Y8Sn3BiTe4 (space group R-3m) was studied in r2SCAN+rVV10, where its cell volume per atom equals 29.9 Å³ per atom.